Calculated properties

The (100) surface of GdCu2Ge2 (I4/mmm) (4.0 Å film) was studied in HSE03, where its calculated band gap equals 0.0 eV. Sr$_8$Cd$_2$In$_2$SnSi$_3$ (#42) was studied in r2SCAN, where its calculated band gap equals 0.0 eV. Within PBEsol, PtAu$_3$ (#166) is found to have a calculated band gap of 0.0 eV. a (100)-oriented barite-type KBF$_4$ surface (13.0 Å film) was studied in vdW-DF3-opt2, where its calculated band gap equals 6.9 eV. A freestanding sheet of Mo$_3$Re$_2$S$_{10}$ (#8) (1 layer) was studied in HSE06+D3(BJ), where its calculated band gap equals 0.6 eV. Within HISS, LuAu$_4$ (#87) is found to have a calculated band gap of 0.0 eV. Within HSE06, the (110) surface of RhCu4Zn5 (P4/mmm) (6.3 Å film) is found to have a calculated band gap of 0.0 eV. Within GAM, a (11$\bar{2}$0)-oriented YScCTe surface (#186) (9.2 Å film) is found to have a calculated band gap of 0.3 eV. Within HSEsol, a sheet of HgNO3I (Pnma) (2 layers) is found to have a calculated band gap of 3.7 eV. A (10$\bar{1}$0) slab of Y$_3$PTe$_2$ (about 11 Å thick (on the ordered crystal's own axes), with Se for the outermost Te) was studied in HSE06, where its calculated band gap equals 0.0 eV. Within MS2, Ba4Te3Se (Im-3m) is found to have a calculated band gap of 1.0 eV. HfZr$_3$GaSi (#5) was studied in HISS, where its calculated band gap equals 0.0 eV. Within HSE06, InGa$_3$PAs$_3$ (#160) is found to have a calculated band gap of 0.8 eV. The (100) surface of Be4B (P4/nmm) (5.0 Å film) was studied in HISS, where its calculated band gap equals 0.0 eV. The (001) surface of Na4UO5 (I4/m) (6.9 Å film) was studied in HISS+SOC, where its calculated band gap equals 4.1 eV. Within r2SCAN, Ca$_3$MgS$_3$O (#38) is found to have a calculated band gap of 3.3 eV. a (11$\bar{2}$0)-oriented Sn$_2$Si$_7$C surface (#160) (5.8 Å film) was studied in PBEsol, where its calculated band gap equals 0.0 eV. Cu$_3$AsTe$_4$ (#31) was studied in HISS, where its calculated band gap equals 0.0 eV. Within r2SCAN, LaY$_2$BiTe$_2$ (#12) is found to have a calculated band gap of 0.0 eV. Within HSE06, a (100)-oriented Ti$_4$NO surface (#109) (10.4 Å film) is found to have a calculated band gap of 0.0 eV. K$_3$RbNa$_2$Ir$_2$Br$_{12}$ (#8) was studied in PBEsol, where its calculated band gap equals 1.6 eV. Within HSE06+D3(BJ), SeS$_7$ (#1) is found to have a calculated band gap of 2.6 eV. Within r2SCAN, the (100) surface of NaAlSe2 (I4/mcm) (3.8 Å film) is found to have a calculated band gap of 3.4 eV. Bi$_2$Sb$_2$SeTe$_5$ (#44) was studied in HSE06, where its calculated band gap equals 0.0 eV. Within LDA, a (10$\bar{1}$1)-oriented Sn$_3$Sb$_2$Se$_6$ surface (#162) (9.3 Å film) is found to have a calculated band gap of 0.3 eV. Within LDA, a (0001)-oriented Rh$_2$Cu$_2$Zn$_3$ surface (#166) (12.0 Å film) is found to have a calculated band gap of 0.0 eV. Within HSE06, the (10-11) surface of ThCd2 (P6/mmm) (8.0 Å film) is found to have a calculated band gap of 0.0 eV. Within GW (G0W0@r2SCAN), a (100)-oriented CdHg$_2$S$_3$ surface (#119) (4.1 Å film) is found to have a calculated band gap of 3.3 eV. Within r2SCAN, the (110) surface of In2PSb (I-42d) (8.8 Å film) is found to have a calculated band gap of 1.3 eV. a (100)-oriented FeRhCu$_2$ surface (#119) (7.3 Å film) was studied in PBEsol, where its calculated band gap equals 0.0 eV. a (001)-oriented Pb$_2$CdS$_3$ surface (#63) (5.8 Å film) was studied in HSE06, where its calculated band gap equals 2.2 eV. a (110)-oriented ordered Ba$_{0.5}$Ca$_{1.5}$Ge surface (#26) (13.0 Å film) was studied in HSE06, where its calculated band gap equals 0.6 eV.